Simulation summary

crystal & symmetry & case & method & remark & maximum zone-center phonon frequency (no LO-TO splitting) [1/cm] & measured \\
\hline
ordered HgS0.5Te0.5 & P3m1 & - & Stillinger-Weber (force field) & without LO-TO splitting & 329 & - \\
In5GaN6 & Pmm2 & - & GGA-PBE & without LO-TO splitting & 588 & - \\
NbCo6Ge4Si2 & P-6m2 & - & PET-OMat-S (machine-learned potential) & without LO-TO splitting & 425 & - \\
B2NP & P3m1 & - & GFN1-xTB (tight binding) & without LO-TO splitting & 938 & - \\
rock-salt VC & Fm-3m & - & MS2 & without LO-TO splitting & 548 & - \\
PbSnO3 & P4mm & - & GGA-PBEsol & without LO-TO splitting & 646 & - \\
Hg3S2Se & P-3m1 & - & GGA-PBE & without LO-TO splitting & 192 & - \\
GeTiO4 & F-43m & -3% biaxial strain in the (001) plane & GGA-PBE & without LO-TO splitting & 1015 & - \\
rhombohedral Bi & R-3m & -1.5% equibiaxial strain in (0001) & vdW-DF & without LO-TO splitting & 117 & unstrained Bi (rhombohedral, R-3m): highest zone-centre phonon 90 cm⁻¹ (single crystal, 300 K, Raman scattering) \\
Ge5C3 & P-43m & - & GFN1-xTB (tight binding) & without LO-TO splitting & 513 & - \\
HfCl4 & P2/c & +1% uniaxial strain along [100] & PBE+D3(BJ) & without LO-TO splitting & 384 & - \\
ordered Mg0.5Zn0.5O & P3m1 & +3% equibiaxial strain in (11-20) & MACE-MPA-0 (machine-learned potential) & without LO-TO splitting & 485 & - \\
Sc2GaN3 & P-3m1 & ε_[11-20] = -1.6%, uniaxial & GGA-PBEsol & without LO-TO splitting & 656 & - \\
Sn5Pb7Si4 & P3m1 & - & PET-OMAD-S (machine-learned potential) & without LO-TO splitting & 292 & - \\
Pb2SnI6 & P-3m1 & - & r2SCAN+rVV10 & without LO-TO splitting & 144 & - \\
ordered AlP0.75As0.25 & Amm2 & keeping the Ga4P3As lattice & GGA-PBE & without LO-TO splitting & 417 & - \\